Computed values

In experiments on ZnSe (F-43m), the surface energy is 0.6 J/m² ((110) face, fracture energy, fracture experiments). With PET-OMat-S+D3(BJ) (machine-learned potential), we obtain for ZnSe (11-20) (No. 160) (8.0 Å thin film) a surface energy of 0.50 J/m2. With r2SCAN, we obtain for calcite-type TiBO3 (R-3c) (remark: doubtful: the run may have ended in a false, metastable or unconverged electronic or spin state) a density of states within about 0.4 eV of the Fermi level of 0.465 states/eV per atom and a spin polarisation near the Fermi level of 100 %. With SG4, we obtain for Ag2W5 (110) (No. 12) (8.7 Å thin film) a calculated band gap of 0.00 eV. With vdW-DF3-opt1, we obtain for the neutral point defect Vac_Al (site 4 of 7) in Al11Hf5 (No. 99) (32 atoms/cell) a density of states within about 0.4 eV of the Fermi level of 0.402 states/eV per atom. With LDA, we obtain for HfNbSn2S8 (Pm) a density of states within about 0.4 eV of the Fermi level of 0.268 states/eV per atom. Calculations on the point defect Al_Ge in BaB2GeO6 (No. 148) (sublattice concentration 1/7) with PBEsol yield a substitution energy of -1.54 eV. Calculations on Hf3ZrCo4Ni4In4 (P-43m) with r2SCAN yield a density of 10.49 g/cm³, a mean distance to the nearest neighbour of 2.707 Å, a lattice constant a of 6.269 Å, a mean distance from Hf to its 8 nearest neighbours of 2.710 Å and a mean distance from Zr to its 8 nearest neighbours of 2.730 Å. Calculations on Sr6Y3CdAg5 (C2/m) (far pair) with CHGNet 0.3.0 (machine-learned potential) yield an interaction energy of the pair (negative for attraction) of -0.008 eV. Calculations on ZnScMg2 (100) (No. 139) (4.5 Å thin film) with r2SCAN+D3(BJ) (remark: doubtful: it includes the strain energy of another functional's geometry) yield a surface energy of 1.24 J/m2. With HSE12+SOC, we obtain for IrHf2Si2 (100) (No. 71) (7.5 Å thin film) a calculated band gap of 0.00 eV. With r2SCAN, we obtain for a neutral P vacancy (site 4 of 6) in Ga2AlP3 (Cm) (36-atom cell) a mean outward shift of the defect site's first shell of neighbours of -0.169 Å and a largest shift of a host atom of 0.291 Å. With HSE06, we obtain for Bi3Sc6Te2S (No. 12) a density of states within about 0.4 eV of the Fermi level of 0.442 states/eV per atom, a highest zone-centre vibration of the computed cell of 282.9 cm⁻¹ and an energy of mixing from Sc2BiTe and Sc2BiS in the R-3m structure of 13.61 meV/atom. With PBEsol, we obtain for a neutral Pt vacancy in PtNi3Al4 (I4/mmm) (32-atom cell) a density of states within about 0.4 eV of the Fermi level of 0.432 states/eV per atom. With LAK, we obtain for MgAlScCd (I4/mmm) (remark: doubtful: it includes the strain energy of another functional's geometry) a formation energy of -0.15 eV/atom. With HSE06, we obtain for the (100) surface of NaPrTiO4 (P4/nmm) (3.7 Å film) a magnetic moment of 0.29 μB/atom. Calculations on L12 Cu3Pd (No. 221) with rev-vdW-DF2 yield a density of states within about 0.4 eV of the Fermi level of 0.400 states/eV per atom.